Computed values

V2C (divanadium carbide) [P-3m1] by AM05 (remark: doubtful) → mean Fermi velocity 2.053 10⁵ m/s
AlAu2Y [Fm-3m] by DFT-PBEsol (remark: doubtful) → mean Fermi velocity 8.029 10⁵ m/s
Si2CGe [C2/m] by DFT-HSE06 → mean Fermi velocity 9.360 10⁵ m/s
TiSe2 (titanium diselenide) [R-3m], +1.6% biaxial strain in the (0001) plane by r2SCAN+rVV10 → mean Fermi velocity 3.120 10⁵ m/s
MgPd3 [I4/mmm] by TM → mean Fermi velocity 2.780 10⁵ m/s
V2Er [P6/mmm] by DFT-PBEsol → mean Fermi velocity 1.293 10⁵ m/s, spin polarisation near the Fermi level -55.26 %, shear modulus (Hill average) 32.07 GPa, Young's modulus (Hill average) 87.26 GPa, elastic constant C11 169.9 GPa, elastic constant C12 101.8 GPa
NiRuNbHf [P4mm] by DFT-PBEsol → mean Fermi velocity 3.019 10⁵ m/s
PtAg [P4/mmm] by WC (remark: doubtful) → mean Fermi velocity 5.277 10⁵ m/s
NbS (niobium monosulfide) [P63/mmc], started as wurtzite by MS-PBEl → mean Fermi velocity 3.681 10⁵ m/s, energy relative to the NiAs type structure 522.0 meV/atom
InCuSTe [R3m] by optB88-vdW (remark: doubtful) → mean Fermi velocity 3.427 10⁵ m/s
InBi (indium bismuthide) [P-6m2], -2% uniaxial strain along [0001] by DFT-HSE06 → mean Fermi velocity 11.91 10⁵ m/s, uniaxial stress, positive in tension -2.225 GPa
BaGe2 [P6/mmm] by DFT (LDA) (remark: doubtful) → mean Fermi velocity 5.061 10⁵ m/s
L12 Rh3V, +1.6% biaxial strain in the (001) plane, other dimensions held by PBEsol+SOC → mean Fermi velocity 4.511 10⁵ m/s
FeNi3 [I4/mmm], on the lattice of Ni3Al by DFT-r2SCAN → mean Fermi velocity 2.800 10⁵ m/s, spin polarisation near the Fermi level -68.58 %, shear modulus (Hill average) 89.74 GPa, Young's modulus (Hill average) 233.4 GPa, elastic constant C11 275.2 GPa, elastic constant C12 123.0 GPa
alpha-tantalum hemicarbide [P-3m1], -4.5% biaxial strain in the (10-10) plane by DFT-PBEsol (remark: doubtful) → mean Fermi velocity 4.166 10⁵ m/s
LaBi (lanthanum bismuthide) [P4/mmm], at 1.5 GPa by DFT-PBEsol (remark: doubtful) → mean Fermi velocity 3.668 10⁵ m/s
In2Si [Fm-3m] by DFT (LDA) → mean Fermi velocity 8.997 10⁵ m/s
L12 Rh3Ti, +3.6% biaxial strain in the (110) plane, other dimensions held by DFT-PBEsol → mean Fermi velocity 3.665 10⁵ m/s, energy relative to the unstrained cell 62.45 meV/atom, mean in-plane stress, positive in tension 18.44 GPa
HgAgLa2 [Fm-3m] by DFT-HSE06 → mean Fermi velocity 4.896 10⁵ m/s, shear modulus (Hill average) 20.63 GPa, Young's modulus (Hill average) 54.78 GPa, elastic constant C11 72.37 GPa, elastic constant C12 43.36 GPa, elastic constant C44 26.12 GPa
CsCl-type ZnYb by DFT (LDA) → mean Fermi velocity 2.605 10⁵ m/s
InAuNiPd [Pmmm] by DFT-r2SCAN (remark: doubtful) → mean Fermi velocity 4.438 10⁵ m/s
L12 Pd3V by r2SCAN-L (remark: doubtful) → mean Fermi velocity 2.508 10⁵ m/s
Si2SnGe [C2/m] by DFT-r2SCAN → mean Fermi velocity 9.173 10⁵ m/s
Hf2GaC [R3m], at 6 GPa by DFT-PBEsol → mean Fermi velocity 5.768 10⁵ m/s
AgZnIn2 [R-3m] by DFT-PBEsol (remark: doubtful) → mean Fermi velocity 9.529 10⁵ m/s
LaNiO2 [R-3m], on the lattice of GdNiO2 by DFT-PBEsol → mean Fermi velocity 0.981 10⁵ m/s, largest spin moment on one atom 0.824 μB
NiPd2Fe [P4/mmm] by WC (remark: doubtful) → mean Fermi velocity 2.898 10⁵ m/s
tetragonal RhTi, +3% uniaxial strain along [001] by rSCAN → mean Fermi velocity 3.690 10⁵ m/s
CdPd [Pm-3m], on the lattice of PdIn by DFT-PBEsol (remark: doubtful) → mean Fermi velocity 7.818 10⁵ m/s
TlSb2 [P6/mmm], on the lattice of TlBi2 by PBEsol+SOC (remark: doubtful) → mean Fermi velocity 8.867 10⁵ m/s
AgAu [Pm-3m] by HSE03 (remark: doubtful) → mean Fermi velocity 14.62 10⁵ m/s
TiNbMn2 [P4/mmm] by MGGAC (remark: doubtful) → mean Fermi velocity 4.768 10⁵ m/s